Simulation summary

compound, space group, system, method, remark, substitution energy [eV]
HfTi4C2N3, R3m, "Sn substituting for Ti (site 3 of 4), 1 in 16", r2SCAN+SOC, doubtful: it includes the strain energy of another functional's geometry, 6.4